## Ba4SbI5 (space group Immm, orthorhombic)
HSEsol results
theoretical band gap E_g: 1.9 eV

## V7Nb3O20 (space group P1, triclinic)
DFT-r2SCAN results
remark: the magnetic order is undecided
magnetic moment per atom: 0.3 μB per atom

## Fe2Mn3Ge3 (space group P63/mcm, hexagonal), H in an interstitial position
DFT-r2SCAN results
single-atom hydrogen binding energy in the host: -0.24 eV
effective volume of one added hydrogen atom: -1.4 Å^3
change in total magnetization of the cell upon insertion of one H atom: -0.94 μ_B
net magnetic moment reduction caused by one added H atom: 0.94 μ_B

## chalcopyrite-type zinc silicon phosphide(101)
DFT-r2SCAN results
surface energy γ: 1.1 J/m^2